First-principles data

Within PET-MAD-S 1.6+D3(BJ) (machine-learned potential), InAlSSe (Pm) is found to have a lowest optical phonon frequency at Γ (imaginary shown as negative) of 47.20 cm⁻¹.
SnGe (P63mc) (-1% uniaxial strain along [0001]) was studied in PBEsol+SOC, where its theoretical Eg equals 0.00 eV.